We ran r²SCAN on a neutral Co vacancy (next to 4 Fe, 5 Ni and 3 Pt) in Fe3Co2Pt3Ni4 (Pm) (24-atom cell, from the pure elements) (remark: doubtful: it includes the strain energy of another functional's geometry) and found that its E$_{f}$ is 1.5 eV.

When a neutral He interstitial in Bi2AsTe (R-3m) (32-atom cell, from the pure elements) is calculated with r²SCAN+SOC (remark: doubtful: it includes the strain energy of another functional's geometry), the E$_{f}$ is 0.9 eV.

When a neutral vanadium-on-zirconium antisite in ordered Hf$_{0.5}$Zr$_{0.5}$V$_{2}$ (F$\bar{4}$3m, No. 216) (24-atom supercell, elemental reference states) is calculated with LDA (remark: doubtful: it includes the strain energy of another functional's geometry), the E$_{f}$ is 0.8 eV.

We ran r²SCAN+SOC on a neutral lanthanum-on-aluminum antisite in LaScAl$_{2}$ (Fm$\bar{3}$m, No. 225) (64-atom supercell, elemental reference states) and found that its E$_{f}$ is 1.3 eV.

We ran vdW-DF on a neutral La-on-Ba antisite in Ba2LaRuO6 (P-1) (30-atom cell, from the pure elements) (remark: not the ground state; doubtful: it includes the strain energy of another functional's geometry) and found that its E$_{f}$ is -1.5 eV.

We ran PET-MAD-S 1.6 (machine-learned potential) on a neutral silver vacancy (5-fold site) in Ba$_{2}$MgAg$_{3}$Sn$_{4}$ (P$\bar{4}$m2, No. 115) (30-atom supercell, elemental reference states) and found that its E$_{f}$ is 0.7 eV.

When a neutral nitrogen-on-silicon antisite in CaRhSiN (P4/nmm, No. 129) (32-atom supercell, elemental reference states) is calculated with LAK (remark: doubtful: it includes the strain energy of another functional's geometry), the E$_{f}$ is 3.1 eV.

When a neutral silicon vacancy in CoAl$_{6}$Si$_{2}$ (P31m, No. 157) (27-atom supercell, elemental reference states) is calculated with r²SCAN, the E$_{f}$ is 1.3 eV.